First-principles data

LiZrSe2 (space group P-3m1), (11-20) surface, 11.0 Å film | HSE (remark: doubtful: it includes the strain energy of another functional's geometry) | surface energy: 0.64 J/m²
germania (space group Pnma) | r²SCAN | lattice constant a: 4.807 Å | lattice constant b: 3.693 Å | lattice constant c: 8.141 Å
MgV2Se4 (space group C2/m) | r²SCAN | density of states within about 0.2 eV of the Fermi level: 0.459 states/eV per atom
CoGa2Al6 (space group P-62m), (10-10) surface, 5.9 Å film | GGA-PBEsol | surface energy: 1.07 J/m²
Hf3VSe6Te2 (space group Pm), ultrathin sheet, 1-layer | r2SCAN+D3(BJ) | mean distance to the nearest neighbour: 2.638 Å | height between the outermost atoms: 3.730 Å | lattice constant a: 6.473 Å | lattice constant b: 7.449 Å
Ta5S8, Mo_Ta center (site 1 of 3) in a sheet, sublattice concentration 1/10 | vdW-DF2 | calculated gap between filled and empty levels: 0.000 eV
Lu6IrO12 (space group R-3) | MACE-MPA-0+D3(BJ) (machine-learned potential) | volume: 12.6 Å³ per atom
ordered Sr0.5Ca0.5TiO3 (space group I-42m), V_Ti^{0} center, 40 atoms/cell | LDA | net spin moment of the cell: 3.99 μB | largest spin moment on one atom: 0.424 μB
Y4O (space group Pm-3m), N_O center, sublattice concentration 1/8 | optPBE-vdW | density of states within about 0.4 eV of the Fermi level: 1.209 states/eV per atom
CdSn4Se5 (space group I4/m), (110) surface, 13.2 Å film | r2SCAN+SOC (remark: doubtful: it includes the strain energy of another functional's geometry) | surface energy: 0.19 J/m²
wakefieldite (yttrium orthovanadate), Ce_Y center, sublattice concentration 1/6 | GGA-PBEsol | net spin moment of the cell: 0.921 μB | largest spin moment on one atom: 0.623 μB
ordered Cd0.6Zn0.4Te0.6Se0.4 (space group Cm) | WC | volume: 29.5 Å³ per atom